| Compound | Symmetry | System | Functional | Remark | Result |
|---|---|---|---|---|---|
| 4H-carborundum | - | (N_C + Mg_Si) complex, 4H polytype, charge +1, spin 1, on the hexagonal site of C and the quasi-cubic site of Si, about Cs symmetry, nucleus: Si with 4 C at 1.87 to 1.90 Å, 1.87 Å from the atom with the most spin, mean of 2 alike | DD-PBE0 on HSE06 geometries | - | site spin magnetisation (Voronoi-cell integration) 0.009 electrons |
| elemental silicon | - | (Cr_i + Ga_Si) complex, charge 0, spin 5/2, about C3v symmetry, nucleus: Si with 4 Si at 2.35 to 2.36 Å, 4.55 Å from the atom with the most spin, mean of 3 alike | DD-PBE0 on HSE06 geometries | - | site spin magnetisation (Voronoi-cell integration) 0.010 electrons |
| monoclinic hafnium(IV) oxide | P2_1/c | (S_O + Nb_Hf) complex, charge -1, spin 1, on the O site with 3 Hf at a mean 2.08 Å, about C1 symmetry, nucleus: Hf with 7 O at 2.05 to 2.26 Å, 3.31 Å from the atom with the most spin | PBEsol on HSE06 geometries | - | site spin magnetisation (Voronoi-cell integration) 0.018 electrons |
| diamond-cubic Ge | Fd-3m | Cu on Ge's site, at the measured lattice, charge 0, spin 1/2, about Cs symmetry, nucleus: Ge with 4 Ge at 2.45 to 2.47 Å, 6.12 Å from the atom with the most spin, mean of 4 alike | r2SCAN on HSE06 geometries | probably depends on the cell's size; sensitive to the k-mesh | site spin magnetisation (Voronoi-cell integration) 0.016 electrons |
| hexagonal lanthanum sesquioxide | P-3m1 | (Y_La + Y_La) complex, charge +1, spin 1/2, about Cs symmetry, nucleus: Y with 7 O at 2.22 to 2.89 Å, part of the defect, 2.56 Å from the atom with the most spin, mean of 2 alike | HSE06 hybrid DFT | - | site spin magnetisation (Voronoi-cell integration) -0.012 electrons; integrated s spin density inside the atomic PAW sphere -0.002 electrons; Np↑ − Np↓ in the atom's PAW sphere -0.006 electrons; d contribution to the site's PAW-sphere spin magnetisation -0.011 electrons |
| HfZrO4 | Pc | Ta on Hf's site, polar orthorhombic phase, Hf and Zr in alternate (001) planes, charge 0, spin 1/2, about C1 symmetry, nucleus: Ta with 7 O at 2.03 to 2.27 Å, part of the defect and with the most spin | HSE06 hybrid DFT | - | site spin magnetisation (Voronoi-cell integration) 0.696 electrons; integrated s spin density inside the atomic PAW sphere 0.082 electrons; Np↑ − Np↓ in the atom's PAW sphere 0.001 electrons; d contribution to the site's PAW-sphere spin magnetisation 0.693 electrons; f-orbital spin population in the atom's PAW sphere 0.001 electrons |
| zinc-blende SiGe | F-43m | Pd on Si's site, an ordered alloy, charge +1, spin 1/2, about C3v symmetry, nucleus: Ge with 4 Si at 2.40 to 2.41 Å, 7.96 Å from the atom with the most spin, mean of 3 alike | DD-PBE0 on HSE06 geometries | sensitive to the k-mesh | site spin magnetisation (Voronoi-cell integration) 0.012 electrons |
| rutile (titanium(IV) oxide) | - | Ag_Ti, charge 0, spin 1/2, about D2h symmetry, nucleus: Ti with 6 O at 1.90 to 2.01 Å, 3.6 Å from the atom with the most spin, mean of 4 alike | PBEsol on HSE06 geometries | this charge is never the stable one | site spin magnetisation (Voronoi-cell integration) 0.020 electrons |
| alpha-Al2O3 | R-3c | Zn on Al's site next to Zn on Al's site, charge 0, spin 1, about Ci symmetry, nucleus: Zn with 6 O at 1.91 to 2.16 Å, part of the defect, 1.98 Å from the atom with the most spin, mean of 2 alike | DD-PBE0 on HSE06 geometries | HSE06, which gave the structure, may spread the hole too far | site spin magnetisation (Voronoi-cell integration) 0.050 electrons |
| β-trisilicon tetranitride | P6_3/m | Rh_Si, charge -1, spin 1, about C1 symmetry, nucleus: Rh with 4 N at 1.91 to 2.05 Å, part of the defect and with the most spin | PBEsol on HSE06 geometries | - | site spin magnetisation (Voronoi-cell integration) 1.117 electrons |
| tetragonal rutile tin(IV) oxide | - | Mn_Sn, charge -1, spin 2, about C2h symmetry, nucleus: Sn with 6 O at 2.00 to 2.08 Å, 3.71 Å from the atom with the most spin, mean of 2 alike | r2SCAN on HSE06 geometries | - | site spin magnetisation (Voronoi-cell integration) 0.004 electrons |
| monoclinic zirconium(IV) oxide | - | (Sr_Zr + Si_Zr) complex, charge -1, spin 1/2, about C1 symmetry, nucleus: Si with 4 O at 1.62 to 1.69 Å, part of the defect, 3.07 Å from the atom with the most spin | DD-PBE0 on HSE06 geometries | this charge is never the stable one | site spin magnetisation (Voronoi-cell integration) -0.001 electrons |